{"compound": "GaAs(001)-β2(2×4), clean", "system": "reaction H2S(g) → SH* + H* (dissociative adsorption; SH goes to the Ga atom and H to the As atom) at a threefold atom at the trench's edge and the dimer atom that it bears (bare Ga and bare As), 2.55 nm² surface cell", "method": "r²SCAN+rVV10", "S-Ga distance at the transition state (a bond that the reaction forms) [Å]": 2.40, "H-As distance at the transition state (a bond that the reaction forms) [Å]": 1.77, "S-H distance at the transition state (a bond that the reaction breaks) [Å]": 1.77, "lower bound on the transition state's imaginary frequency [cm-1]": 828}